Calculations on In3NbO4 (Imm2, #44) with DFT-LDA yield an effective mass of electrons of 0.59 m₀.

Calculations on HfTiMoAg (P4mm, #99) with rSCAN (remark: doubtful: it includes the strain energy of another functional's geometry) yield an enthalpy of formation of -0.10 eV per atom.

Calculations on MgGa2SiN4 (I-42m, #121) with r2SCAN+D3(BJ)-ATM yield an enthalpy of formation of -1.03 eV per atom.

Calculations on Ti2ZnGe3 (Amm2) with HSE12s yield a mean atomic volume of 15.6 Å³ per atom.